Calculations on Th₃Os₄Si₄ [I4̄3m, #217] with DFT (r2SCAN) yield an average energy of a set of vacancies of 2.03 eV. Calculations on Ba₂PdH₄ [Pnma, #62] with r2SCAN+rVV10 yield a volume of 17.5 Å^3/atom. With DFT (r2SCAN), we obtain for Y18Al13Zr18N27 [P-3m1] (no spin) a ΔHf of -1.47 eV atom⁻¹. With DFT (r2SCAN), we obtain for La₂Lu₃YMoSb₂ [P6̄m2, #187] a K0 of 62 GPa. Calculations on Nb₃Ir₅ [I4/mmm, #139] with DFT (r2SCAN) yield a calculated density of 16.83 g/cm^3, a signed distance to the hull of all other phases (positive above) of 24 meV atom⁻¹, an energy of cohesion of 7.48 eV atom⁻¹ and a DOS at the Fermi level of 0.44 per eV per atom. With the study of a defect (r2SCAN+rVV10, against HSE06's band edges), we obtain for interstitial H in B4AsP3 [P3m1] a defect formation enthalpy at mid-gap EF under the growth conditions most favourable to the defect of 2.93 eV. Calculations on Mg₁₂Sb₃AsN₄ [P4/mmm, #123] with r2SCAN+rVV10 yield a modulus of rigidity of 72 GPa and an elastic modulus (E) of 171 GPa. With DFT (r2SCAN), we obtain for Ba₂Au₁₂Ge₇ [P3̄, #147] a K0 of 86 GPa. With DFT-PBEsol, we obtain for the (110) surface of Sc15Ru8OsPt7Si [Cm] a surface energy per unit area of 2.13 J/m^2. Calculations on a MnTi₂O₆(1 1 0) slab [P4₂/mnm, #136] (on: cation) with r2SCAN+U yield a cation-site H₂O adsorption energy of -1.03 eV, a cation-site NH₃ adsorption energy of -1.54 eV and a ΔΔE_ads(H₂O − NH₃) at a metal/metalloid ion site of 0.51 eV. With derived from HSE06, and from the study of a defect (r2SCAN+rVV10, against HSE06's band edges, with one trapped carrier's self-interaction removed), we obtain for a lithium atom occupying a zinc lattice site (LiZn) in Cd₂Zn₂PSe₂Br [Pc, #7] an energy separation between the dopant's acceptor level and the closer band edge of 0.88 eV. Calculations on V₃Re₄N₅ [P6̄m2, #187] with DFT (r2SCAN) yield a modulus of rigidity of 230 GPa and an elastic modulus (E) of 575 GPa.